crystal	symmetry	case	theory	remark	result
Ti3GeN2	P63/mmc	neutral Ti vacancy (6-fold site), 48 atoms/cell	SG4	-	N(E) within ~0.4 eV of EF 0.474 states/eV per atom
tetragonal VIr	-	Pd replacing vanadium, site fraction 1/16	r2SCAN	doubtful: the cells may be in different spin or electronic states, so their differences needn't come from the stated change	N(E) within ~0.4 eV of EF 0.940 states/eV per atom
Ba2Pd3AuSn4	P-4m2	neutral Au-on-Pd antisite (4-fold site), 30-atom cell	PBEsol	-	N(E) within ~0.4 eV of EF 0.516 states/eV per atom
YPdSn	P31m	neutral Pd-on-Y antisite, 27-atom cell	PBEsol	-	N(E) within ~0.4 eV of EF 0.495 states/eV per atom
EuB3O6	C2/c	neutral O vacancy (site 2 of 3), 40 atoms/cell	r2SCAN	-	N(E) within ~0.4 eV of EF 0.239 states/eV per atom; spin polarization near the Fermi level 100 %; total magnetic moment per cell 26 μB; max. atomic spin moment ms 6.257 μB
FeNi2GeO6	R3	neutral Ge vacancy, 40 atoms/cell	r2SCAN	-	N(E) within ~0.4 eV of EF 0.186 states/eV per atom; spin polarization near the Fermi level 88.21 %; total magnetic moment per cell 28 μB; max. atomic spin moment ms 3.995 μB
Fe6NiGaN2	Fm-3m	neutral Ni vacancy, 40 atoms/cell	r2SCAN+rVV10	-	N(E) within ~0.4 eV of EF 0.727 states/eV per atom; spin polarization near the Fermi level -68.93 %; total magnetic moment per cell 61.26 μB; max. atomic spin moment ms 2.502 μB
NbMoPt14	P4/mmm	-	r2SCAN+SOC	-	N(E) within ~0.4 eV of EF 0.873 states/eV per atom
Ta4Nb2C5	C2/m	-	AM05	-	N(E) within ~0.4 eV of EF 0.347 states/eV per atom
Sc2CuGa2	P4/mbm	neutral Cu vacancy, 30-atom cell	r2SCAN	-	N(E) within ~0.4 eV of EF 0.594 states/eV per atom
WNi7	P-6m2	neutral Ni vacancy (site 1 of 3), 24 atoms/cell	HSE06	doubtful: the average over energy may be far from the value at the Fermi level itself, and can even change the other way	N(E) within ~0.4 eV of EF 0.527 states/eV per atom
Pt6Ni5P	Immm	Pd substituting for Ni (site 3 of 3), 6.67% Pd	PBEsol	-	N(E) within ~0.4 eV of EF 1.291 states/eV per atom; spin polarization near the Fermi level -37.41 %; total magnetic moment per cell 11.38 μB; max. atomic spin moment ms 0.703 μB
Ru6CoAg	P4/mmm	neutral Co vacancy, 32 atoms/cell	optB88-vdW	-	N(E) within ~0.4 eV of EF 1.479 states/eV per atom
β′-TiNi2Al	-	Fe replacing Al, site fraction 1/8	PBEsol	-	N(E) within ~0.4 eV of EF 0.852 states/eV per atom; spin polarization near the Fermi level -11.51 %; total magnetic moment per cell 1.536 μB; max. atomic spin moment ms 2.009 μB
B2 NiAl	Pm-3m	Sb substituting for Al, 1 in 16	r2SCAN	-	N(E) within ~0.4 eV of EF 0.400 states/eV per atom
Mg11YCu	C2/m	Li substituting for Mg (next to 1 Cu, 9 Mg and 2 Y), 4.55% Li	PBEsol	-	N(E) within ~0.4 eV of EF 0.459 states/eV per atom